{"compound": "Ga₂N₃Y", "space_group": "#156", "system": "gallium-site aluminum (site 2 of 2), substitution level 1/8", "method": "GGA-PBE", "substitution energy [eV]": -1.62}
{"compound": "AlInN₄Sc₂", "space_group": "#25", "system": "nitrogen-site oxygen (site 2 of 4), substitution level 1/16", "method": "SevenNet-l3i5 (machine-learned potential)", "remark": "doubtful: the cells may differ in a second way, such as a distortion that only some of them made, so their differences needn't come from the stated change", "substitution energy [eV]": -2.90}
{"compound": "As₃Nb₄P", "space_group": "#5", "system": "niobium-site molybdenum (site 1 of 3), substitution level 1/16", "method": "GGA-PBEsol", "substitution energy [eV]": 0.96}
{"compound": "Ge₅Si₃", "space_group": "#215", "system": "silicon-site aluminum, substitution level 1/12", "method": "GGA-PBEsol", "substitution energy [eV]": 0.26}
{"compound": "In₂O₅P", "space_group": "#2", "system": "oxygen-site arsenic (site 1 of 5), substitution level 1/20", "method": "GGA-PBE", "remark": "doubtful: it includes the strain energy of another functional's geometry", "substitution energy [eV]": 5.83}
{"compound": "silver thioaluminate (AgAlS₂)", "space_group": "#156", "system": "aluminum-site scandium, substitution level 1/9", "method": "r2SCAN+D3(BJ)-ATM", "substitution energy [eV]": -2.06}
{"compound": "barium zinc oxysulfide (BaZnOS)", "space_group": "#63", "system": "barium-site strontium, substitution level 1/8", "method": "vdW-DF-cx", "remark": "doubtful: it includes the strain energy of another functional's geometry", "substitution energy [eV]": 0.16}
{"compound": "β-trigermanium tetranitride", "system": "germanium-site indium, substitution level 1/12", "method": "GGA-PBE", "remark": "doubtful", "substitution energy [eV]": 2.56}
{"compound": "WMoS2Te2", "space_group": "P3m1", "system": "As substituting for Te (next to 3 W), 1 in 8", "method": "PBE+D3(BJ)", "substitution energy [eV]": 0.44}
{"compound": "A15 GaMo₃", "system": "gallium-site aluminum, substitution level 1/8", "method": "GGA-PBE", "substitution energy [eV]": -0.30}
{"compound": "TiMoN", "space_group": "C2/c", "system": "O substituting for N, 1 in 10", "method": "r²SCAN", "remark": "doubtful: it includes the strain energy of another functional's geometry", "substitution energy [eV]": -1.54}
{"compound": "InGa2AsSb2", "space_group": "P3m1", "system": "Se substituting for Sb (next to 1 Ga and 3 In), 1 in 8", "method": "GGA-PBE", "substitution energy [eV]": -0.74}